Simulation summary

We ran WC on Rh2Co3 in Fmmm (at 5 GPa) and found that its magnetic moment is 1.21 μB/atom.

We ran MACE-MPA-0 (machine-learned potential) on intermetallic MoNi9Bi2 in No. 123 and found that its bulk modulus is 148 GPa.

We ran MACE-MPA-0 (machine-learned potential) on intermetallic Au7AgCuSn3 in No. 44 (+1.2% uniaxial strain parallel to [010]) and found that its energy relative to the unstrained cell is 0.233 meV/atom and its uniaxial stress, positive in tension is 0.330 GPa.

We ran r²SCAN on intermetallic MoPd7 in No. 139 ((100) biaxial strain, ε_∥ = -2.25%, ε_⊥ = 0) and found that its calculated band gap is 0.00 eV.

When intermetallic Cr2Ni3Ir3 in No. 69 is calculated with r²SCAN, the volume is 12.5 Å³/atom.

When CO2 (carbon dioxide) in No. 60 is calculated with r2SCAN+D4, the calculated band gap is 7.24 eV.

We ran r²SCAN on Pb3HgTe4 in P1 (P1 order with 46% unlike pairs) and found that its volume is 34.8 Å³/atom.

We ran GGA-PBEsol on γ-TiAl in P4/mmm (+0.5% uniaxial strain along [001]) and found that its density of states within about 0.2 eV of the Fermi level is 0.916 states/eV per atom, its mean Fermi velocity is 3.669 10⁵ m/s, its energy relative to the unstrained cell is 0.185 meV/atom and its uniaxial stress, positive in tension is 0.608 GPa.

When rubidium lithium gold hydride (Rb2LiAuH6) in No. 139 is calculated with r²SCAN, the volume is 15.9 Å³/atom.

When Sb4S3 in R-3m is calculated with MS-B86bl, the density of states within about 0.4 eV of the Fermi level is 0.109 states/eV per atom.

When KCNO in No. 57 is calculated with GGA-PBEsol, the static dielectric constant is 5.6.

When K2O (potassium monoxide) in No. 166 is calculated with HISS+SOC, the calculated band gap is 2.15 eV.